Calculations on CdGeAs₄O₂ (space group P6̄m2, hexagonal) with GGA-PBE yield a near-Fermi-level density of states (DOS, window half-width ≈ 0.2 eV) of 0.385 states/eV per atom.

Calculations on TiNaAs (space group P4/nmm, tetragonal) with GGA-PBEsol yield a near-Fermi-level density of states (DOS, window half-width ≈ 0.2 eV) of 0.879 states/eV per atom, a G_Hill of 19.65 GPa, a Young's modulus E in the Hill approximation of 51.47 GPa, an elastic tensor component C11 of 69.06 GPa, an elastic tensor component C12 of 35.13 GPa and an elastic tensor component C13 of 35.22 GPa.

Calculations on SnAu₄Mg (space group F4̄3m, cubic) with optB88-vdW yield a near-Fermi-level density of states (DOS, window half-width ≈ 0.2 eV) of 0.379 states/eV per atom.

With GGA-PBEsol, we obtain for CrHfN (space group Cmmm, orthorhombic) (+3.38% [100]/[001] shear strain) a near-Fermi-level density of states (DOS, window half-width ≈ 0.2 eV) of 0.792 states/eV per atom, a spin polarization ratio near the Fermi energy of 11.69 % and a maximum spin magnetic moment on a single atom of 0.794 μB.

With GGA-PBEsol, we obtain for Pd₂Co₂Fe (space group I4/mmm, tetragonal) a near-Fermi-level density of states (DOS, window half-width ≈ 0.2 eV) of 0.879 states/eV per atom, a spin polarization ratio near the Fermi energy of -67.26 % and a maximum spin magnetic moment on a single atom of 2.723 μB.

Calculations on a freestanding sheet of MoTe₂ (molybdenum(IV) telluride) (-0.75% in-plane uniaxial strain perpendicular to the shortest lattice vector) with PW91 (remark: doubtful) yield a near-Fermi-level density of states (DOS, window half-width ≈ 0.2 eV) of 0.199 states/eV per atom.

Calculations on Rh₃Ru₇ (space group P3m1, trigonal) (under biaxial strain of +2% in the (101̄0) plane) with GGA-PBEsol yield a near-Fermi-level density of states (DOS, window half-width ≈ 0.2 eV) of 1.004 states/eV per atom, a strain-induced change in total energy of 20.46 meV per atom and an average in-plane stress (σxx + σyy)/2 (tensile > 0) of 12.01 GPa.

With GGA-PBEsol, we obtain for GaAgPtMg (space group F4̄3m, cubic) (P = 2 GPa) a near-Fermi-level density of states (DOS, window half-width ≈ 0.2 eV) of 0.307 states/eV per atom and a mean magnitude of the group velocity on the Fermi surface of 10.52 10⁵ m/s.